Computed values

MS1 predicts that the (10-10) surface of TaReSi (P-62m) (17.8 Å film) has an electronic DOS in a window of about ±0.2 eV centered on the Fermi energy of 0.464 states/eV per atom. r2SCAN predicts that chromium at the copper position ($\mathrm{Cr_{Cu}}$) in tetragonal CuSrO$_{2}$ (1 in 8) (remark: doubtful: differences from other cells or methods may come from unequal k-meshes, smearings or other settings) has a largest local spin magnetic moment μ$_{spin}$ of 2.845 Bohr magnetons.